Formula & Symmetry & Case & Method & Remark & Net magnetic moment [μB per atom] \\
\hline
MnRh & Pm-3m & +2% biaxial strain in the (001) plane, other dimensions held & revPBE & - & 2.1 \\
hexagonal lithium cobalt boride (LiCo6B4) & P-6m2 & with the lattice vectors of LiCo6P4 & PBE & doubtful: a control may not isolate what it is meant to, or may not be quite as described & 0.4 \\
hexagonal zinc chromium aluminum oxide (Zn4CrAlO7) & P6_3/mmc & - & r2SCAN & - & 0.2 \\
monoclinic IrMn intermetallic & C2/m & -0.75% (001) biaxial strain & PBEsol & - & 0.0 \\
vanadium trichloride (VCl3) & - & 2D slab, under an in-plane biaxial strain of +1.5% & PBEsol & - & 0.5 \\
tetragonal manganous oxide (MnO) & P4_2/mmc & - & LDA & not the ground state & 1.4 \\
ZnMn2Se4 & Fd-3m & - & PBE & - & 1.1 \\
trigonal K2Sb2Ni2O7 & P-3m1 & - & PBE+U & - & 0.0 \\